DFT results

Sb$_2$Te$_3$ (antimony(III) telluride), Te primary knock-on atom (PKA), tetradymite-type (R-3m), 6-fold Sb coordination of the PKA, 140 atoms, 0 K, r2SCAN+rVV10 lattice constants, PKA launched ~3° from the bond vector to one neighbour, 3° from the nearest PKA→neighbour bond vector, polar angle 132° from c, passing 0.2 Å from the Sb atom 3.2 Å along its path, one run with E$_{PKA}$ = 9.09 eV by r2SCAN molecular dynamics → recoil atom displacement after 8.04 fs 0.30 Å, recoil atom displacement after 11.11 fs 0.41 Å, recoil atom displacement after 17.37 fs 0.63 Å, recoil atom displacement after 24.02 fs 0.85 Å, recoil atom displacement after 36.49 fs 1.16 Å, recoil atom displacement after 51.8 fs 1.27 Å
InGaZnO$_4$ (IGZO), O primary knock-on atom (PKA), layered, Ga/Zn-ordered structure, axes b < a < c, bonded to 3 In and 1 Zn, 182-atom cell at 0 K, kicked along [-0.12 -1 0.98], 48° from pointing at a bonded neighbour, on a line that passes 0.6 Å from the Ga atom 4.5 Å ahead, one trajectory after a recoil of 15.7 eV by r2SCAN molecular dynamics (remark: may be off, as a trajectory didn't conserve energy well) → recoil atom displacement after 314.39 fs 3.33 Å, recoil atom displacement after 468.13 fs 3.52 Å